Simulation summary

When orthorhombic CoFe in Cmmm (+4.5% axial strain along [100] at fixed cross-section) is calculated with GGA-PBEsol, the average nearest-neighbor distance is 2.457 Å, the shortest Fe–neighbor distance in the first coordination shell is 2.457 Å and the longest Fe–X distance (X = first-shell neighbor) is 2.474 Å.
When monoclinic ordered WSe1.75S0.25 in Cm (under +2.25% shear between [001] and [010]) is calculated with PBE+D3(BJ), the average nearest-neighbor distance is 2.497 Å, the shortest Se–neighbor distance in the first coordination shell is 2.525 Å and the longest Se–X distance (X = first-shell neighbor) is 2.548 Å.
When K4CuP2 in R-3m (on the lattice of K4CdP2) is calculated with GGA-PBEsol, the average nearest-neighbor distance is 2.875 Å and the mean bond length between the Cu site and its 2 nearest neighbours is 2.165 Å.
When rhombohedral In2Ga2As3F3 in R3 (using the In2Ga2P3F3 cell parameters) is calculated with LDA, the average nearest-neighbor distance is 2.257 Å and the mean bond length between the As site and its 4 nearest neighbours is 2.552 Å.
We ran GGA-PBEsol on trigonal HfZrCrN3 in P3m1 (+1.5% axial strain along [1-100] at fixed cross-section) and found that its average nearest-neighbor distance is 2.161 Å, its shortest Hf–neighbor distance in the first coordination shell is 2.193 Å and its longest Hf–X distance (X = first-shell neighbor) is 2.257 Å.
When monoclinic SrC2N2S2 in C2/c (-2.4% axial strain along [010] at fixed cross-section) is calculated with GGA-PBEsol, the average nearest-neighbor distance is 1.518 Å, the shortest C–neighbor distance in the first coordination shell is 1.188 Å and the longest C–X distance (X = first-shell neighbor) is 1.188 Å.
When a 2D slab of MoReSe4 (both in-plane lattice constants changed by -1%) is calculated with LDA, the average nearest-neighbor distance is 2.482 Å, the thickness d from the bottommost to the topmost atom is 3.597 Å, the shortest Se–neighbor distance in the first coordination shell is 2.465 Å and the longest Se–X distance (X = first-shell neighbor) is 2.548 Å.
We ran GGA-PBE on rhombohedral In3Ga4As3Sb4 in R3m (+3% axial strain along [0001] at fixed cross-section) and found that its average nearest-neighbor distance is 2.661 Å, its shortest Ga–neighbor distance in the first coordination shell is 2.534 Å and its longest Ga–X distance (X = first-shell neighbor) is 2.755 Å.
When NbWO4 in Cmmm (+3% biaxial strain in the (001) plane, other dimensions held) is calculated with GGA-PBE, the average nearest-neighbor distance is 2.053 Å, the shortest Nb–neighbor distance in the first coordination shell is 2.128 Å and the longest Nb–X distance (X = first-shell neighbor) is 2.129 Å.
We ran GGA-PBE on tetragonal Ba2FeNbO6 in P4/mmm ((001) biaxial strain, ε∥ = +3%, ε⊥ = 0) and found that its average nearest-neighbor distance is 2.200 Å, its shortest Nb–neighbor distance in the first coordination shell is 1.964 Å and its longest Nb–X distance (X = first-shell neighbor) is 2.080 Å.
When a 2D slab of CoBr2 is calculated with r²SCAN, the average nearest-neighbor distance is 2.587 Å, the thickness d from the bottommost to the topmost atom is 2.851 Å, the unit-cell edge length a is 3.740 Å and the mean bond length between the Br site and its 3 nearest neighbours is 2.587 Å.
We ran GGA-PBE on tetragonal RuIn3 in P4_2/mnm (+3% axial strain along [110] at fixed cross-section) and found that its average nearest-neighbor distance is 2.723 Å, its shortest Ru–neighbor distance in the first coordination shell is 2.689 Å and its longest Ru–X distance (X = first-shell neighbor) is 3.213 Å.